crystal, system, method, remark, E(+2/+1) − EV in terms of the 4H-SiC valence band edge [eV]
C interstitial defect in the vicinity of the nitrided SiO2/4H-SiC{0001} polar-face interface, "0.6 Å into the amorphous SiO2 from interface 2, the C face, (000-1), of 4H-SiC against nitrided SiO2, bonded to 1 C + 1 O at charge +2, bonded to 1 C + 1 O + 1 Si at charge -2", TASK, one site in one model; a metastable level in HSE06; includes a wider rearrangement of the stack; the same calculation in HSE06 missed its lab check, 0.28